Q: What does DFT-r2SCAN give for a Ga atom (neighbours O at 1.79, 1.82, 1.85 and 1.94 Å; nearest metal Ga at 3.01 Å; 2.51 Å from the defect) at interstitial H (charge +1; as a hydroxyl; nearest metals Zn at 2.5 Å, Ga at 2.5 Å, Zn at 2.5 Å, Ga at 2.7 Å and Zn at 3.0 Å) in underdense amorphous InGaZnO4 of density 5.53 g/cm³ (remark: such values missed their lab check; a learned potential made the glass; the sign means little, as η is near 1)?
A: The ⁷¹Ga quadrupolar coupling constant C_Q is 19.0 MHz and the η_Q is 0.91.